First-principles data

BeO (F-43m); DFT-PBEsol (remark: without LO-TO splitting); ω_max(Γ): 719 cm⁻¹; vs experiment: BeO (bromellite, P63mc): highest zone-centre phonon = 1097 cm⁻¹ (Raman)